First-principles data

According to PET-OMat-S (machine-learned potential), Li3AgLu4Se8 (P-3m1, trigonal) has a bulk modulus of 45 GPa.